Computed values

When a slab model of the antipolar orthorhombic Pbca HfO$_2$ (211) surface (free-standing, 5 cation layers) (indexed on a 10.0 × 5.2 × 5.0 Å cell, with 4 × (O replaced by NH) on each face per 89 Å² cell) is calculated with r2SCAN+rVV10 (remark: not checked against measurements), the average metal–oxygen bond distance for surface O bonded to 2 cations is 1.99 angstrom, the average net atomic charge (Bader) of surface oxygen with 2 cation neighbors is -1.27 e, the average metal–oxygen bond distance for surface O bonded to 3 cations is 2.14 angstrom, the average net atomic charge (Bader) of surface oxygen with 3 cation neighbors is -1.34 e, the average metal–oxygen bond distance for surface O bonded to 4 cations is 2.17 angstrom and the average net atomic charge (Bader) of surface oxygen with 4 cation neighbors is -1.34 e. We ran r2SCAN+rVV10 on a slab model of the antipolar orthorhombic Pbca Hf$_{0.5}$Zr$_{0.5}$O$_2$ (201) surface (free-standing, 12 cation layers) (indexed on a 10.0 × 5.2 × 5.1 Å cell, Hf and Zr in alternate planes, bare) (remark: not checked against measurements) and found that its average metal–oxygen bond distance for surface O bonded to 2 cations is 2.05 angstrom, its average net atomic charge (Bader) of surface oxygen with 2 cation neighbors is -1.33 e, its average metal–oxygen bond distance for surface O bonded to 3 cations is 2.13 angstrom and its average net atomic charge (Bader) of surface oxygen with 3 cation neighbors is -1.31 e. When the 10-cation-layer α-Ga$_2$O$_3$(11-20) slab (corundum, R-3c) in vacuum (indexed on a 5.0 × 5.0 × 13.4 Å cell, bare) is calculated with r2SCAN+rVV10 (remark: not checked against measurements), the average metal–oxygen bond distance for surface O bonded to 2 cations is 1.81 angstrom, the average net atomic charge (Bader) of surface oxygen with 2 cation neighbors is -1.23 e, the average metal–oxygen bond distance for surface O bonded to 3 cations is 1.97 angstrom, the average net atomic charge (Bader) of surface oxygen with 3 cation neighbors is -1.26 e, the average metal–oxygen bond distance for surface O bonded to 4 cations is 2.05 angstrom and the average net atomic charge (Bader) of surface oxygen with 4 cation neighbors is -1.30 e. When an unsupported (011) nanosheet comprising 8 cationic layers of orthorhombic Pca21-ZrO$_2$ (polar axis c, with 1 × (O replaced by N on the positive face and O replaced by F on the negative face) per 38 Å² cell) is calculated with r2SCAN+rVV10 (remark: not checked against measurements), the ⟨d$_M$–O⟩ for μ_2-O at the positive polar surface is 2.01 angstrom and the ⟨q$_{Bader}$⟩ of O_2c at the positive polar surface is -1.28 e.